## HfCo4Al8 [I4/mmm], +3% biaxial strain in the (110) plane
PBEsol results
strain perpendicular to the (110) plane: -1.736 %

## PdPtNb₆ [P4/mmm], under biaxial strain of -1% in the (110) plane
PBE results
strain perpendicular to the (110) plane: 1.095 %

## CoFeMn₂ [P4mm], under biaxial strain of -1.5% in the (110) plane
PBE results
strain perpendicular to the (110) plane: 0.997 %

## SnGe [I-4m2], -1% biaxial strain in the (110) plane
PBE results
strain perpendicular to the (110) plane: 0.559 %

## NaCuSe [P4/nmm], +2.4% biaxial strain in the (110) plane
PBE results
strain perpendicular to the (110) plane: -2.229 %

## SnTiBa₂O₆ [P4/mmm], under biaxial strain of -2% in the (110) plane
PBE results
strain perpendicular to the (110) plane: 1.203 %

## Al₂Cu₃Ni₃ [P4̄m2], under biaxial strain of -0.5% in the (110) plane
PBEsol results
strain perpendicular to the (110) plane: 0.409 %

## ordered Zr₀.₅Ti₀.₅N [P4/mmm], under biaxial strain of -0.5% in the (110) plane
PBEsol results
strain perpendicular to the (110) plane: 0.183 %

## Ga₆PdLa [P4/mmm], under biaxial strain of -3.6% in the (110) plane
PBE results
strain perpendicular to the (110) plane: 4.658 %

## VTiO₄ [I4̄m2], under biaxial strain of -2% in the (110) plane
PBEsol results
strain perpendicular to the (110) plane: 2.069 %

## Ti4CoNiCu2 [P4mm], +3.6% biaxial strain in the (110) plane
PBE results
strain perpendicular to the (110) plane: -2.836 %

## ordered Cd₀.₅Zn₀.₅S [P4̄m2], under biaxial strain of +0.5% in the (110) plane
PBE results
strain perpendicular to the (110) plane: -0.650 %

## bct Sn [I4/mmm], under biaxial strain of +2.4% in the (110) plane
r²SCAN results
strain perpendicular to the (110) plane: -3.184 %

## CaAgCoAs2 [I-4m2], -0.75% biaxial strain in the (110) plane
PBEsol results
remark: not the ground state
strain perpendicular to the (110) plane: 1.031 %

## ordered NiGa₀.₅Al₀.₅ [P4/mmm], under biaxial strain of -1% in the (110) plane
PBE results
strain perpendicular to the (110) plane: 1.490 %

## CoMnSr₂O₆ [P4/mmm], under biaxial strain of -1% in the (110) plane
PBE results
strain perpendicular to the (110) plane: 0.641 %

## Ba2FeNbO6 [P4/mmm], -1.6% biaxial strain in the (110) plane
PBEsol results
strain perpendicular to the (110) plane: 0.968 %

## Na4MgAu [I422], +3% biaxial strain in the (110) plane
PBEsol results
strain perpendicular to the (110) plane: -1.747 %

## ordered PbZr₀.₅Ti₀.₅O₃ [P4mm], under biaxial strain of -3.6% in the (110) plane
PBEsol results
strain perpendicular to the (110) plane: 2.712 %

## Ti₅C₂N₃ [I4/mmm], under biaxial strain of -1% in the (110) plane
PBEsol results
strain perpendicular to the (110) plane: 0.413 %

## InAuMnZr [P4mm], under biaxial strain of +2% in the (110) plane
PBE results
strain perpendicular to the (110) plane: -1.395 %

## Cu2ZnSnSe4 [I-42m], -1.6% biaxial strain in the (110) plane
PBEsol results
strain perpendicular to the (110) plane: 1.478 %

## Ge3C [P-4m2], +2.4% biaxial strain in the (110) plane
PBEsol results
strain perpendicular to the (110) plane: -1.961 %

## zinc-blende ZnS [F4̄3m], under biaxial strain of +1.5% in the (110) plane
PBEsol results
remark: doubtful
strain perpendicular to the (110) plane: -1.087 %

## BiScO₂Te [I4mm], under biaxial strain of -3% in the (110) plane
PBEsol results
strain perpendicular to the (110) plane: 1.763 %

## ordered Sr₀.₅Ca₀.₅TaO₃ [I4̄2m], under biaxial strain of +1.5% in the (110) plane
PBEsol results
strain perpendicular to the (110) plane: -0.619 %

## tetragonal NbNaO₃ [P4/mbm], under biaxial strain of +2% in the (110) plane
PBE results
strain perpendicular to the (110) plane: -0.213 %

## Al₂NP [P4̄m2], under biaxial strain of +1.6% in the (110) plane
PBE results
strain perpendicular to the (110) plane: -1.467 %

## HgK₂O₂ [I4/mmm], under biaxial strain of -2% in the (110) plane
PBEsol results
strain perpendicular to the (110) plane: 1.239 %

## KIn2CP [P4mm], -1.5% biaxial strain in the (110) plane
r²SCAN results
strain perpendicular to the (110) plane: 0.503 %

## tetragonal ZrO₂, under biaxial strain of -2.4% in the (110) plane
PBE results
strain perpendicular to the (110) plane: 0.983 %

## Hf₂PbBaO₆ [P4/mmm], under biaxial strain of +1.5% in the (110) plane
PBEsol results
strain perpendicular to the (110) plane: -1.080 %